Simulation summary

1. amorphous In-Zn mixed oxide with a molar In-to-Zn ratio of 2:1, hydroxyl's O at interstitial H (charge +1): HSE06 on r²SCAN geometries (remark: such values missed their lab check; a learned potential made the glass; some sites aren't minima in HSE06; some sites include a lasting rearrangement of the glass) average absolute ¹⁷O quadrupole coupling constant C_Q for 32 sites 5.28 MHz, min abs(C_Q) of ¹⁷O over 32 sites 3.07 MHz, maximum absolute nuclear quadrupole coupling constant C_Q of oxygen-17 among 32 sites 7.23 MHz, standard deviation (1σ) of the magnitude of the ¹⁷O quadrupolar coupling constant C_Q over 32 sites 0.94 MHz, average of abs(C_Q) for oxygen-17 over the 5 sites where it is bound to 2 In 5.36 MHz, mean magnitude of the ¹⁷O quadrupolar coupling constant C_Q over the 10 sites coordinated by 2 In and 1 Zn 4.93 MHz